Calculations on monoclinic ordered Ge0.625Si0.375 (space group Cm, #8) with DFT (LDA) yield a formation energy from the elements of 0.02 eV/atom.
With PBEsol+DMFT, we obtain for geikielite (MgO3Ti) a highest long-lived on-site d-electron moment in the paramagnetic (PM) phase of 0.035 Bohr magnetons and a largest instantaneous d-shell magnetic moment of 1.167 Bohr magnetons.
Calculations on chalcopyrite CuGaTe2 (space group I-42d, #122) with DFT-r2SCAN (remark: without LO-TO splitting) yield a highest-frequency Γ mode without LO–TO splitting of 205 cm^-1.
Calculations on MAX-phase InNZr2 (+1.5% (0001) biaxial strain) with DFT-r2SCAN yield a frequency of the lowest Γ-point optical mode (negative values denote imaginary frequencies) of 66.22 cm^-1.